Calculated properties

* gaseous BMe(OMe)⁻, anion of: methoxo(methyl)boron: ωB97M-V//ωB97X-D3(BJ) spin multiplicity of the ground state 1
* gaseous Ti(OiPr), name: isopropoxotitanium: binary-encounter-Bethe (BEB) theory on Hartree-Fock orbitals with an ωB97M-V threshold (remark: not checked against measurements; Hartree-Fock's electronic state may differ from DFT's; a ground state's spin is unsure) total electron ionization cross section at 50 eV 13.2 Å², total electron ionization cross section at 70 eV 13.9 Å², total electron ionization cross section at 100 eV 13.5 Å², total electron ionization cross section at 200 eV 10.8 Å², total electron ionization cross section at 500 eV 6.44 Å², total electron ionization cross section at 1000 eV 3.93 Å²
* asymmetric 46.4° grain boundary (12 -11 5)/(16 -3 -5) (Σ29) in fcc Cu: DFT-r2SCAN ΔV/A 0.18 Å, closest Cu-Cu approach 2.28 Å
* melt-quenched amorphous InGaZnO₄ (quench rate 270 K/ps), O atom (bonded to 1 In, 1 Ga and 1 Zn; 3.24 Å from the defect) at interstitial H (charge -1; as H on metal; nearest metals Ga at 1.6 Å, Zn at 3.0 Å, In at 3.0 Å, Zn at 3.1 Å and Ga at 3.2 Å): HSE06 on r2SCAN geometries (remark: such values missed their lab check; a learned potential made the glass; usually not the lowest form at this charge; includes a lasting rearrangement of the glass) ¹⁷O quadrupolar coupling constant C_Q 5.15 MHz
* amorphous indium gallium zinc oxide with an atomic ratio of In:Ga:Zn = 1:1:2, O atom (bonded to 2 Ga and 1 Zn; 1.90 Å from the defect) at interstitial H (charge +1; as a hydroxyl; nearest metals Ga at 2.5 Å, Zn at 2.6 Å, Zn at 2.6 Å, Ga at 2.7 Å and In at 2.7 Å): HSE06 on r2SCAN geometries (remark: such values missed their lab check; a learned potential made the glass) ¹⁷O quadrupolar coupling constant C_Q 4.82 MHz
* gaseous GeCl3(OEt), name: trichloro(ethoxy)germane: binary-encounter-Bethe (BEB) theory on Hartree-Fock orbitals with an ωB97M-V threshold (remark: not checked against measurements) total electron ionization cross section at 12 eV 0.108 Å², total electron ionization cross section at 15 eV 1.31 Å², total electron ionization cross section at 20 eV 5.30 Å², total electron ionization cross section at 30 eV 11.3 Å², total electron ionization cross section at 50 eV 16.5 Å², total electron ionization cross section at 70 eV 17.7 Å²
* carbon (C) in No. 227, B–As defect pair (B_{C}–As_{C}), most stable configuration of each charge state: DFT-r2SCAN relaxation volume ΔV_rel of the 0 charge state 12.5 Å3, formation energy sensitivity to equibiaxial tensile strain in the (001) plane for the defect with charge 0, ∂E_form/∂ε -630 meV/%, strain derivative of the defect formation energy for uniaxial stress along [110] (tensile strain positive), charge state 0, minimum over defect orientations -312 meV/%, strain derivative of the defect formation energy for uniaxial stress along [110] (tensile strain positive), charge state 0, maximum over defect orientations -310 meV/%
* NO adsorbed on amorphous Si₃N₄ with 4.3 NH₂ and 4.3 NH per nm², molecular adsorbate, areal density 0.86 nm⁻²: HSE06-D3//r2SCAN+rVV10 (remark: not checked against measurements; one small patch, and a learned potential made the glass; the surface is metastable, as it has a lower form) adsorption energy, negative when adsorption is favourable -0.25 eV
* a-InGaZnO (In:Ga:Zn = 2:1:1) with one O atom replaced by Cl, oxygen site, nearest neighbors in the defect-free cell: Ga 1.87 Å, Zn 2.00 Å, In 2.06 Å, Zn 2.09 Å: DD-PBE0 (remark: a learned potential made the glass; not checked against measurements; one site in one model; may include the glass's own relaxation) transition level ε(+1/−1) measured down from the CBM -0.28 eV
* Mo in place of one Si atom 4.2 Å below the Ru/Si-terminated CsCl-type RuSi(110) surface: RPBE on rescaled rev-vdW-DF2 geometries (remark: the same calculation in rev-vdW-DF2 missed its lab check on pure metals) Mo_Si defect formation energy with chemical potentials from solid Mo and solid Si 2.15 eV
* α-gallium oxide, interstitial Co atom: DFT-HSE06 (remark: a lower state may be missing; this method missed its lab check on levels) full width at half maximum of the emission band at 300 K for hole capture at charge +1 0.72 eV
* clean W(110), AlCl3 adsorbed on a full inhibitor layer of aniline (bound by aniline → C6H6N* + ½ H2; 2.0 per nm²), in-plane cell area 1.48 nm²: r2SCAN+rVV10 shortest chlorine–tungsten distance, from the molecule to the surface 2.72 Å, shortest aluminum–tungsten distance, from the molecule to the surface 2.62 Å, h(Al) of the precursor above the uppermost heavy atom of the unperturbed layer -0.1 Å, net QTAIM (Bader) charge of the adsorbed species -0.40 e
* the reaction CH3NCH* → CH3NC* + H* on Ni-terminated δ-Ni2Si(100) (axes b < a < c): RPBE//rev-vdW-DF2 (remark: not checked against measurements) reaction energy at infinite separation of the adsorbed species 0.28 eV
* bare AlN(10-10), etch step *NH + HCl(g) → Cl (on 1 Al) + *NH-H (HCl splitting its H-Cl bond; once the site has reacted with 1 HCl), 0.93 nm² cell: r2SCAN+rVV10 (remark: charges from the smooth valence density) net charge of the gas-derived atoms at the transition state from Bader analysis -0.12 e, q_Bader summed over the atoms from the gas (adsorbed product state) -0.36 e
* vapor-phase conversion of Co(CO)₂(NO) into CoH(OH)(CO)₂(NO) via H₂O oxidative addition: PBE0-D3(BJ)//ωB97X-D3(BJ) (remark: the same calculation in ωB97M-V missed its lab check on transition metals' reaction enthalpies; spin-contaminated) ΔHr(T = 298 K) 101.3 kJ/mol
* H⁻ formation from gaseous SiH₂(CF₃) by electron-induced ion-pair dissociation, leaving SiH(CF₃)⁺: r2SCAN-D4//ωB97X-D3(BJ) (remark: not checked against measurements) minimum energy thermochemically required for the reaction at 0 K 11.67 eV
* gas-phase dissociative ionization e⁻ + ZnMe(iBu) → Zn(iBu)⁺ + CH3 + 2 e⁻: B2GP-PLYP-D3(BJ)//ωB97X-D3(BJ) (remark: not checked against measurements) minimum energy thermochemically required for the reaction at 0 K 9.71 eV
* bare C54-TiSi2(001), surface Ti atom (bonded to 7 Si, and to N of the adsorbate; level with the adsorbate-free surface's top heavy atom) beside intact adsorbed NH2, coverage 0.64 per nm²: RPBE ΔSCF on r2SCAN+rVV10 geometries (remark: its lab check passed, but had no case like this; the thin slab distorts; the surface is metastable, as it has a lower form) ΔEB(Ti 2p3/2) relative to the substrate line 0.56 eV
* SnF4(001), reaction Sn(NMe2)* + F* + Ga(NMe2)3(g) → Sn(NMe2)2* + GaF(NMe2)2(g) at a top Sn atom (originally bonded to 6 F), 1.65 nm² cell: HSE06-D3(BJ)//r2SCAN+rVV10 (remark: not checked against measurements; a state may be metastable) reaction energy of the ligand's uptake -0.21 eV
* substitutional tungsten (W_Ga) near the interface in an amorphous HfO₂-on-InGaZnO₄ stack, both layers amorphous, z = 2.8 Å into amorphous InGaZnO₄, with z = 0 at interface 1: TASK (remark: one site in one model; the glass itself may hold the carrier; the same calculation in HSE06 missed its lab check) ε(+3/+1) − E_VBM, a-InGaZnO₄ 2.13 eV
* (101) surface of α-cristobalite SiO₂ with a single-silanol density of 4.9 nm⁻², C atom (in C12H34N4Zr; bonded to 3 H and C; C-C 1.52 Å) of reacted Zr(NEtMe)4 (turned into C12H34N4Zr (with H2 from the slab, on O)), 0.61 nm⁻² coverage: r2SCAN ΔSCF on r2SCAN+rVV10 geometries (remark: its lab check passed, but had no case like this; other products may be lower) C 1s BE (vs. E_vac of the adsorbate-free surface, one-point calibration to experiment) 290.63 eV
* reaction Ti(N(CH3)2)(NH2)(Cp)* → Ti(HN(CH3)2)Cp(NH)* on N/Ti-terminated TiN(100): r2SCAN+rVV10//rev-vdW-DF2 (remark: this method puts whole depositions too far uphill) reaction energy at infinite separation of the adsorbed species 1.25 eV
* gas-phase abstraction Ru(PhEt)(chd) + H → Ru(cyclo[CH2CHCHCHCHCH])(PhEt) + H2, PhEt: ethylbenzene, chd: 1,3-cyclohexadiene: transition-state theory with Eckart tunneling on ωB97M-V//ωB97X-D3(BJ) (remark: not checked against measurements) log10 k_HPL at 100 °C (k in cm³/molecule/s) -13.0, log10 k_HPL at 200 °C (k in cm³/molecule/s) -12.6, log10 k_HPL at 300 °C (k in cm³/molecule/s) -12.3, log10 k_HPL at 400 °C (k in cm³/molecule/s) -12.0
* c-boron phosphide, substitutional Ge on the B site, net charge +1 e: DFT-r2SCAN shortest Ge–P distance around Ge (×4) 2.21 Å, k_stretch(Ge–P) for the 4 nearest P atoms 14.5 eV/Å²